Computed values

gas-phase electron-impact dissociative ionization e + SbHCl → SbCl⁺ + H + 2e
functional: PBE0-D3(BJ)//ωB97X-D3(BJ)
remark: not checked against measurements
thermodynamic threshold (T = 0 K): 10.87 eV

appearance of Br⁺ from gaseous MnBr(CO)5 under electron impact (co-products: Mn(CO)5 + 2 e⁻)
functional: PBE0-D3(BJ)//ωB97X-D3(BJ)
remark: not checked against measurements; the double hybrid and the other functionals disagree
thermodynamic threshold (T = 0 K): 14.41 eV

gas-phase dissociative ionization e⁻ + ZnMe(NiPr2) → Zn(NiPr2) + CH3⁺ + 2 e⁻
functional: PBE0-D3(BJ)//ωB97X-D3(BJ)
remark: not checked against measurements
thermodynamic threshold (T = 0 K): 13.18 eV

appearance of F⁺ from gaseous FeF3 under electron impact (co-products: FeF2 + 2 e⁻)
functional: r2SCAN-D4//ωB97X-D3(BJ)
remark: not checked against measurements
thermodynamic threshold (T = 0 K): 21.46 eV

gas-phase dissociative electron attachment e⁻ + C5Me5H → C5Me5 + H⁻, parent molecule: pentamethylcyclopentadiene
functional: PBE0-D3(BJ)//ωB97X-D3(BJ)
remark: not checked against measurements
thermodynamic threshold (T = 0 K): 2.54 eV

dissociative attachment of a free electron to an isolated NiH molecule producing Ni and H⁻
functional: r2SCAN-D4//ωB97X-D3(BJ)
remark: not checked against measurements; the double hybrid and the other functionals disagree; an electronic state is unsure
thermodynamic threshold (T = 0 K): 2.12 eV

gas-phase dissociative electron attachment e⁻ + V(NEtMe) → V⁻ + NEtMe
functional: PBE0-D3(BJ)//ωB97X-D3(BJ)
remark: not checked against measurements
thermodynamic threshold (T = 0 K): 2.48 eV

the gas-phase dissociative ionization e⁻ + CoCl2(py) → CoCl(py)⁺ + Cl + 2 e⁻, py: pyridine
functional: r2SCAN-D4//ωB97X-D3(BJ)
remark: not checked against measurements
thermodynamic threshold (T = 0 K): 10.73 eV

the gas-phase ion-pair formation e⁻ + BMeI → BI⁻ + CH3⁺ + e⁻
functional: ωB97M-V//ωB97X-D3(BJ)
remark: not checked against measurements
thermodynamic threshold (T = 0 K): 12.16 eV

formation of the CO⁺/CoBr(CO)2⁻ ion pair in electron collisions with free CoBr(CO)3 molecules
functional: B2GP-PLYP-D3(BJ)//ωB97X-D3(BJ)
remark: not checked against measurements; a ground state's spin is unsure
thermodynamic threshold (T = 0 K): 13.66 eV

gas-phase dissociative electron attachment e⁻ + MoCp2(OMe) → MoCp(OMe)⁻ + Cp
functional: PBE0-D3(BJ)//ωB97X-D3(BJ)
remark: not checked against measurements
thermodynamic threshold (T = 0 K): 2.81 eV

Cl⁻ formation from gaseous TaHCl2 by electron-induced ion-pair dissociation, leaving TaHCl⁺
functional: CCSD(T)//ωB97X-D3(BJ)
remark: not checked against measurements
thermodynamic threshold (T = 0 K): 9.23 eV

F⁻ formation from gaseous PbOF by electron-induced ion-pair dissociation, leaving PbO⁺
functional: ωB97M-V//ωB97X-D3(BJ)
remark: not checked against measurements
thermodynamic threshold (T = 0 K): 8.58 eV

gas-phase dissociative ionization e⁻ + Te(NMe2) → Te + NMe2⁺ + 2 e⁻
functional: PBE0-D3(BJ)//ωB97X-D3(BJ)
remark: not checked against measurements; a ground state's spin is unsure; the ion is taken intact, though it has a lower isomer
thermodynamic threshold (T = 0 K): 10.57 eV

gas-phase ion-pair formation e⁻ + Ir(CO)(NH3) → Ir(NH3)⁻ (as loosely held pieces) + CO⁺ + e⁻
functional: PBE0-D3(BJ)//ωB97X-D3(BJ)
remark: not checked against measurements
thermodynamic threshold (T = 0 K): 16.86 eV

gas-phase dissociative electron attachment e⁻ + PhNHMe → C7H8N⁻ (SMILES C[N]c1ccccc1) + H, parent molecule: N-methylaniline
functional: ωB97M-V//ωB97X-D3(BJ)
remark: not checked against measurements
thermodynamic threshold (T = 0 K): 2.25 eV

dissociation of an isolated AlH2(PH3) molecule into AlH(PH3) and H⁻ upon capture of a free electron
functional: ωB97M-V//ωB97X-D3(BJ)
remark: not checked against measurements
thermodynamic threshold (T = 0 K): 1.46 eV

gas-phase ion-pair process e⁻ + Mg(SiH3)Cl → MgCl⁺ + SiH3⁻ + e⁻
functional: B2GP-PLYP-D3(BJ)//ωB97X-D3(BJ)
remark: not checked against measurements
thermodynamic threshold (T = 0 K): 8.98 eV

gas-phase dissociative electron attachment e⁻ + SiCl3(NMe2) → SiCl3 + NMe2⁻
functional: PBE0-D3(BJ)//ωB97X-D3(BJ)
remark: not checked against measurements
thermodynamic threshold (T = 0 K): 3.54 eV

gas-phase electron-impact dissociative ionization e + GaBr3 → GaBr2⁺ + Br + 2e
functional: B2GP-PLYP-D3(BJ)//ωB97X-D3(BJ)
remark: not checked against measurements
thermodynamic threshold (T = 0 K): 11.26 eV

gas-phase electron-impact dissociative ionization e + CH2F → CH2⁺ + F + 2e
functional: PBE0-D3(BJ)//ωB97X-D3(BJ)
remark: not checked against measurements
thermodynamic threshold (T = 0 K): 15.60 eV

the gas-phase ion-pair formation e⁻ + YI2(OH) → YI2⁺ + OH⁻ + e⁻
functional: CCSD(T)//ωB97X-D3(BJ)
remark: not checked against measurements
thermodynamic threshold (T = 0 K): 10.42 eV

gas-phase dissociative electron attachment e⁻ + ZnEt(SiMe3) → ZnEt + SiMe3⁻
functional: B2GP-PLYP-D3(BJ)//ωB97X-D3(BJ)
remark: not checked against measurements
thermodynamic threshold (T = 0 K): 2.02 eV

the gas-phase dissociative electron attachment e⁻ + WCp2H → WCpH⁻ + Cp
functional: PBE0-D3(BJ)//ωB97X-D3(BJ)
remark: not checked against measurements
thermodynamic threshold (T = 0 K): 4.67 eV